Simulation summary

According to transition-state theory on r2SCAN+rVV10 with PBEsol's prefactor, a single Mn adatom on Rh(111) (remark: this method missed its lab check on barriers; the slab's magnetism may be an artefact; only a scale, as the barrier is under 3 kT) has a jump rate per path along the easiest diffusion direction at 250 °C of 1.8e+11 s⁻¹ and a jump rate per path along the easiest diffusion direction at 400 °C of 3.1e+11 s⁻¹.
At the r2SCAN ΔSCF level, a Te_Cd center in sphalerite-type cadmium telluride (charge 0, atom: Te with 3 Cd at 2.76 Å, 2.8 Å from the defect) (remark: such values missed their lab check, which had only other elements) shows a Te 3d binding energy shift with respect to the pristine bulk of -0.60 eV, an initial-state Te 3d binding-energy shift with respect to the pristine crystal of -0.64 eV and a ΔEB(Te 3d) due to final-state effects (vs. the pristine host) of 0.04 eV.
At the ωB97M-V/SMD//B3LYP-D4 level, the cleavage of the Si–O bond by H₃PO₄ in water for the Si(OSiH₃)₂(OCH₃)-OSiH₃ cluster model of SiO₂ (3 further explicit waters, etchant at 1 mol/L, associative path) (remark: this method missed its lab check) shows an electronic energy of the entrance-channel complex relative to the separated-reactant asymptote of -46.8 kJ mol⁻¹, a ΔE‡_el (separated reactants → TS1, Si-O bond formation) of -23.2 kJ mol⁻¹, an electronic energy of the first intermediate (adduct) relative to the separated reactants of -26.8 kJ mol⁻¹, an electronic energy change from the isolated reactants to transition state 2 (hydrogen transfer) of 6.2 kJ mol⁻¹, an INT2 (adduct) electronic energy relative to infinitely separated reactants of -4.6 kJ mol⁻¹ and an Eel(INT3, adduct) − Eel(separated reactants) of -8.5 kJ mol⁻¹.
According to r2SCAN, a Ga atom (bonded to 4 O at 1.78 to 1.94 Å) in amorphous Ga2O3 (defect-free, quenched sample 5) (remark: such values missed their lab check; a learned potential made the glass; the sign means little, as η is near 1) has a ⁷¹Ga quadrupolar coupling constant C_Q of -26.8 MHz and a quadrupolar asymmetry parameter ηQ of 1.
According to r2SCAN, a free-standing 0.99 nm diameter [110] nanowire of OsAl in Pm-3m (24 atoms per repeat, as Al12Os12) has a broken-bond fraction of the ideal bulk-truncated structure (bulk bonds ≤ 3.12 Å) of 27 % and an undercoordinated atom fraction (as cut, before relaxation) of 75 %.
At the HSE06 level, a Zrᵢ center in α-quartz germanium oxide in P3₁21 (in the lowest form on its migration path) (remark: not checked against measurements) shows an Ω_rel for q = +2 with EF at the valence-band maximum of 20.5 Å^3 and a trace of the relaxation volume tensor for q = +2, EF at the CBM of 38.4 Å^3.
According to harmonic transition-state theory on rev-vdW-DF2, H loss from SiH₄* to form SiH₃* and H* on the Si-terminated (111) facet of C54-type TiSi₂ already bearing 15.4 F adatoms per nm² (1.36 nm² cell) (remark: this method missed its lab check on clean surfaces' barriers; the layer has a lower arrangement that the search missed; the surface itself rearranges; counts from the reactant's rearranged layer; may include a further rebuilding of the surface; the barrier may be too low, as DFT didn't follow the whole path) has a log10 of the reactive sticking probability at 300 °C, assuming no blocking by the layer of -12.9.
According to DD-r2SCAN, a Mn_Ti center in rutile titania in P4₂/mnm (net spin 3 μB at charge 0 and 4 μB at charge -1) (remark: depends on the cell's size; such barriers missed their lab check, and real ones can be far lower) has a Marcus-theory energy barrier to electron capture, initial charge 0 of 0.11 eV.
According to rev-vdW-DF2, Al(C₂H₅)Cl on the Al-terminated (100) surface of NiAl (remark: this method missed its lab check) has a reaction energy to form it from solid aluminum and gaseous CH₄, HCl and H₂ of -1.31 eV.
According to r2SCAN on r2SCAN+rVV10 geometries, one Ne atom in amorphous HfAl2O5 (at one cell's lowest site, centred 2.37 Å from the nearest atom of the undisturbed glass, closest contact Ne to O 2.45 Å) (remark: not checked against measurements; a learned potential made the glass) has a binding energy of the dissolved species in the host (free gas as zero, negative if bound) of 0.63 eV.
At the HSE06 level, a Pd_Si center in beta-silicon nitride (charge -3, spin 1/2, about C1 symmetry, nucleus: Pd with 4 N at 2.01 to 2.26 Å and 1 Si at 2.41 Å, part of the defect and with the most spin) shows a local spin population from Voronoi analysis of 0.662 electrons, a s contribution to the site's PAW-sphere spin magnetisation of 0.008 electrons, a l = 1 component of the spin population in the atom's PAW sphere of 0.015 electrons and a d-orbital spin population in the atom's PAW sphere of 0.538 electrons.
At the r2SCAN level, an extra Rh atom in hydrogenated amorphous silicon carbonitride (SiCN:H) with 21% H (charge +1, mean over cells) (remark: not checked against measurements; the glass is a bond-switching model; the guest binds to a flaw of the glass in some cells; may be too low, as a lower state was found) shows a diffusion barrier for 10 Å of travel starting at the global-minimum site of 3.57 eV.
At the r2SCAN level, an In atom (bonded to 6 O; 3.83 Å from the defect) at interstitial H (charge -1; as H on metal; nearest metals Ga at 1.6 Å, In at 2.3 Å, In at 2.9 Å, In at 3.5 Å and In at 3.6 Å) in amorphous In-Ga oxide (In:Ga = 2:1) (remark: such values missed their lab check, which had only other elements; a learned potential made the glass; usually not the lowest form at this charge; includes a lasting rearrangement of the glass) shows a ¹¹⁵In quadrupolar coupling constant C_Q of 187 MHz and a quadrupolar asymmetry parameter ηQ of 0.76.
According to LAK on r2SCAN geometries, the P63mc phase of ZnO incorporating 2.6×10²¹ Ge atoms per cm³ in place of 6.25% of its Zn atoms (periodic array of neutral dopants, at the undoped r2SCAN lattice, site symmetry m, no spin-orbit coupling) (remark: not checked against measurements) has a shift on doping of the fourth-lowest level into which the valence band edge splits of 0.284 eV and a spectral weight of the fourth-lowest level into which the valence band edge splits of 9 %.
At the HSE06 level, the (Fe_Ga + Cd_Ga) complex in hexagonal gallium(III) nitride (charge 0, spin 2, about C1 symmetry, nucleus: Fe with 4 N at 1.85 to 1.96 Å, part of the defect and with the most spin) (remark: transition-metal guests' couplings missed their lab check; the orbital term is left out, and may be large) shows a ⁵⁷Fe hyperfine principal value of smallest magnitude of -11.3 MHz, a ⁵⁷Fe principal HFCC (middle of the three by magnitude) of -15.5 MHz, a largest-magnitude principal value of the ⁵⁷Fe hyperfine tensor of -17.4 MHz and a ⁵⁷Fe Fermi contact hyperfine term due to core spin polarization of -31.3 MHz.
According to r2SCAN+rVV10, a stack of 6 WSe₂ monolayers in AbA/BcB/AbA/BcB/CaC/AbA order from the bottom (sites lettered from the bottom, anions in capitals) (remark: not checked against measurements) has a mean electrostatic potential at the atomic positions in layer 2 referenced to that in layer 1 (bottom layer counted first) of -38.9 mV, a transferred electron density Δn from layer 1 (lower) to layer 2 (upper) of 1.37 ×10¹² cm⁻², a mean electrostatic potential at the atomic positions in layer 3 referenced to that in layer 2 (bottom layer counted first) of 47.1 mV, a transferred electron density Δn from layer 2 (lower) to layer 3 (upper) of -1.49 ×10¹² cm⁻², a mean electrostatic potential at the atomic positions in layer 4 referenced to that in layer 3 (bottom layer counted first) of -48.2 mV and a transferred electron density Δn from layer 3 (lower) to layer 4 (upper) of 1.48 ×10¹² cm⁻².